{"compound": "reaction of ZrF4 with SiH4 to form Zr(SiH3)F3 and HF in the gas phase", "method": "ωB97X-D3(BJ)", "Zr-F distance (reacting bond in the first reactant) [Å]": 1.90, "Zr-F Mayer bond order (reacting bond in the first reactant)": 0.92, "Hirshfeld charge on the Zr in the first reactant [e]": 1.06, "H-Si distance (reacting bond in the second reactant) [Å]": 1.48, "H-Si Mayer bond order (reacting bond in the second reactant)": 0.96}
{"compound": "Si_Zn-H complex near the a-Al2O3/a-InGaZn4O7 interface", "system": "depth in a-InGaZn4O7 = 2.6 Å, relative to interface 1", "method": "DFT (r2SCAN)", "remark": "one site in one model; shallow levels aren't counted; includes a wider rearrangement of the stack", "stable charge across the gap of amorphous InGaZn4O7 [e]": 3}
{"compound": "CH2C(O)CHC(O)CO on Cu(111)", "method": "rev-vdW-DF2", "remark": "this method missed its lab check", "formation energy (against CH4(g), H2O(g) and H2(g)) [eV]": 8.22}
{"compound": "L12 TaRh3", "method": "RPBE + Boltzmann transport", "remark": "the same calculation in r2SCAN missed its lab check", "electron mean free path at 295 K, as ρλ over the phonon-limited resistivity [nm]": 10.6, "current-weighted electron mean free path at 295 K [nm]": 12.4}
{"compound": "gas-phase dissociative ionization e⁻ + Hf(NMe2)3(OEt) → Hf(NMe2)2(OEt)⁺ + NMe2 + 2 e⁻", "method": "B2GP-PLYP-D3(BJ)//ωB97X-D3(BJ)", "remark": "not checked against measurements", "thermochemical threshold energy at 0 K [eV]": 9.49}
{"compound": "C", "space_group": "Fd-3m", "system": "Ir on C's site, in its lowest form at each charge", "method": "hybrid DFT (HSE06)", "transition level above the valence band top at a hydrostatic volume change of -1.5% (+1/0) [eV]": 3.160, "transition level above the valence band top at a hydrostatic volume change of +1.5% (+1/0) [eV]": 3.110, "transition level above the valence band top at -2% biaxial strain in the (001) plane in the most favourable orientation (+1/0) [eV]": 2.996, "transition level above the valence band top at +2% biaxial strain in the (001) plane in the most favourable orientation (+1/0) [eV]": 2.736, "transition level above the valence band top at -1% strain under uniaxial stress along [110] in the most favourable orientation (+1/0) [eV]": 3.059, "transition level above the valence band top at +1% strain under uniaxial stress along [110] in the most favourable orientation (+1/0) [eV]": 2.997}
{"compound": "AlH2(N(CH3)2)/W(110)", "method": "RPBE//rev-vdW-DF2", "remark": "the same calculation in rev-vdW-DF2 missed its lab check", "adsorption energy (negative if bound) [eV]": -2.26, "formation energy (against Al(s), CH4(g), NH3(g) and H2(g)) [eV]": 0.50}
{"compound": "substrate-free HfO2 film 6 cation layers thick, cut parallel to the (010) plane of the antipolar Pbca crystal", "system": "hkl for a 10.0 × 5.2 × 5.0 Å cell, ε_biax = -1.5%, bare", "method": "one-shot HSE06 on r²SCAN+rVV10 orbitals and geometries", "remark": "not checked against measurements; the k-mesh can miss a band edge", "ionisation energy (mean of both faces) [eV]": 8.48, "electron affinity (mean of both faces) [eV]": 3.18, "calculated band gap (counting any surface states) [eV]": 5.3}
{"compound": "reduced-density amorphous InGaZnO4 (ρ = 4.75 g cm⁻³)", "system": "O atom (bonded to 1 Ga and 3 Zn; 2.85 Å from the defect) at interstitial H (charge -1; as H on metal; nearest metals Zn at 1.6 Å, In at 2.5 Å, Zn at 2.7 Å, Zn at 3.0 Å and In at 3.1 Å)", "method": "DFT (r2SCAN)", "remark": "not checked against measurements; a learned potential made the glass; usually not the lowest form at this charge; includes a lasting rearrangement of the glass; without the cell's charged background, about 0.2 eV higher per unit of positive charge; with the core hole its sign may differ", "initial-state O 1s binding-energy shift (relative to its element's mean in the defect-free film) [eV]": 0.38, "initial-state O 1s binding-energy shift (relative to the same atom without the defect) [eV]": 0.08}
{"compound": "Be-substituted rocksalt MgO (2 Be_Mg per 16-f.u. cell)", "system": "one quasi-random supercell, film orientation: (111), biaxial strain: +2%, space group: P1, pseudocubic axes: a ≤ b ≤ c", "method": "DFT (PBEsol)", "remark": "not checked against measurements", "lattice constant a [Å]": 4.229, "lattice constant b [Å]": 4.231, "lattice constant c [Å]": 4.255, "volume per formula unit [Å³]": 19.02, "largest deviation of a cell angle from 90° [degrees]": 1.6}
{"compound": "vapor-phase oxidative addition (OA) step CuCl + NH3 → CuH(NH2)Cl", "method": "transition-state theory with Eckart tunneling on r²SCAN-D4//ωB97X-D3(BJ)", "remark": "the same calculation in ωB97M-V missed its lab check on rates; needs a change of spin, so may be far slower; may be far slower at low pressure; the pair may be trapped as a complex; a path in another spin may be far faster", "log10 of the rate constant in cm³ molecule⁻¹ s⁻¹ (100 °C, triplet path, high-pressure limit)": -38.5, "log10 of the rate constant in cm³ molecule⁻¹ s⁻¹ (200 °C, triplet path, high-pressure limit)": -33.1, "log10 of the rate constant in cm³ molecule⁻¹ s⁻¹ (300 °C, triplet path, high-pressure limit)": -29.3, "log10 of the rate constant in cm³ molecule⁻¹ s⁻¹ (400 °C, triplet path, high-pressure limit)": -26.7}
{"compound": "clean Si0.25Ge0.75(001)-(2×1) strained to Si (−3.0%)", "system": "reaction SiH3CH3(g) → SiH2CH3* + H* (dissociative adsorption) at the two atoms of one dimer (bare Si and bare Si), surface cell area 2.36 nm²", "method": "r²SCAN+rVV10", "remark": "not checked against measurements; one random arrangement of the alloy", "adsorption energy before reaction (negative if bound) [eV]": -0.52, "reaction energy (from the separated reactants to the product) [eV]": -2.26}